Calculated properties

crystal & symmetry & case & theory & remark & result \\
\hline
ordered Sb$_{2}$Se$_{0.75}$Te$_{0.25}$ & P3m1 & -1.2% isotropic strain within the (0001) plane & r²SCAN & - & lattice constant a 4.111 Å; lattice constant c 24.31 Å; density 6.246 g/cm³; mean distance to the nearest neighbour 2.890 Å; shortest distance from Te to its first shell of neighbours 3.011 Å; longest distance from Te to its first shell of neighbours 3.732 Å \\
InCl$_{3}$ & R$\bar{3}$c & - & revTPSS & - & mean electron effective mass 0.44 electron masses \\
NbVSe$_{5}$ & Cm & - & r²SCAN & doubtful: it includes the strain energy of another functional's geometry & formation energy -0.45 eV per atom \\
GaCu$_{2}$InO$_{4}$ & P2/m & - & PBE & - & elastic Debye temperature 388.3 K \\